Hf2RuCu (space group Fm-3m, No. 225), uniaxial strain ε = +1.6% along [110]; PBEsol; N(E) within ~0.2 eV of E_F 0.730 states/eV per atom; average electron speed at the Fermi level 3.812 10⁵ m/s; strain energy 1.698 meV atom⁻¹; σ (uniaxial, tension positive) 2.104 GPa
BaReN3 (space group Cmcm); r2SCAN+rVV10; N(E) within ~0.2 eV of E_F 0.322 states/eV per atom
TaTi3C2N2 (space group P3m1, No. 156), in the TaMo3C2N2 lattice; PBEsol; N(E) within ~0.2 eV of E_F 0.570 states/eV per atom
TiTa2Sb (space group Ama2, No. 40); LDA (remark: doubtful: the average over energy may be far from the value at the Fermi level itself, and can even change the other way); N(E) within ~0.2 eV of E_F 1.093 states/eV per atom
IrAl (space group P3m1), on the lattice of NiAl; HSE06; N(E) within ~0.2 eV of E_F 0.360 states/eV per atom
Pd5Sn (space group C2/m), -3% biaxial strain in the (010) plane; r2SCAN+SOC; N(E) within ~0.2 eV of E_F 0.531 states/eV per atom
Sc2RuGa (space group P4/mmm, No. 123), at a pressure of 1.5 GPa; SCAN; N(E) within ~0.2 eV of E_F 0.387 states/eV per atom; average electron speed at the Fermi level 5.434 10⁵ m/s
L12 CrNi3 (space group Pm-3m), -1% uniaxial strain along [001]; AM05; N(E) within ~0.2 eV of E_F 1.117 states/eV per atom; average electron speed at the Fermi level 2.079 10⁵ m/s; spin polarization ratio near the Fermi energy 82.15 %; maximum local spin moment 2.040 μB; strain energy 0.696 meV atom⁻¹; σ (uniaxial, tension positive) -2.017 GPa
Ni2GaAl (space group Fm-3m, No. 225); LDA (VWN); N(E) within ~0.2 eV of E_F 0.417 states/eV per atom; average electron speed at the Fermi level 7.289 10⁵ m/s
gamma-TiCu (space group P4/nmm, No. 129), -2.4% (100) biaxial strain; r2SCAN; N(E) within ~0.2 eV of E_F 0.565 states/eV per atom; average electron speed at the Fermi level 3.936 10⁵ m/s; strain energy 9.993 meV atom⁻¹; mean in-plane stress σ_∥ (positive = tensile) -4.770 GPa
L12 Pt3Pb; optB88-vdW; N(E) within ~0.2 eV of E_F 0.311 states/eV per atom; average electron speed at the Fermi level 2.812 10⁵ m/s
SrInB2O6 (space group R-3); LDA; N(E) within ~0.2 eV of E_F 0.544 states/eV per atom
Mg4LaY (space group F-43m, No. 216), -4.5% (110) biaxial strain; MS-PBEl; N(E) within ~0.2 eV of E_F 0.928 states/eV per atom; strain energy 28.21 meV atom⁻¹; mean in-plane stress σ_∥ (positive = tensile) -3.834 GPa
Cu2In (space group R3m, No. 160), in the Ag2In lattice; HSE06; N(E) within ~0.2 eV of E_F 0.287 states/eV per atom
YGa3Al2 (space group P-3m1, No. 164); HSE06; N(E) within ~0.2 eV of E_F 0.192 states/eV per atom
Zn3SnO (space group Pm-3m, No. 221); PBEsol; N(E) within ~0.2 eV of E_F 0.389 states/eV per atom